Simulation summary

## gaseous NiF(OH), name: fluoro(hydroxo)nickel
ωB97M-V without VV10//ωB97X-D3(BJ) results
remark: not checked against measurements
mean static electronic polarizability: 4.35 Å³

## amorphous mixed oxide of indium, gallium and zinc in the atomic proportions 4:2:3, O atom (neighbours Zn at 1.93 Å (which has 4 O), Zn at 1.99 Å (4 O), Zn at 2.00 Å (4 O), In at 2.14 Å (5 O); 2.71 Å from the defect) at interstitial H (charge -1; as H on metal; nearest metals Zn at 1.8 Å, In at 1.9 Å, Zn at 3.0 Å, Zn at 3.1 Å and In at 3.2 Å)
HSE06 on r2SCAN geometries results
remark: such values missed their lab check; a learned potential made the glass; usually not the lowest form at this charge
quadrupole coupling C_Q of ¹⁷O: 1.64 MHz
field-gradient asymmetry η: 0.78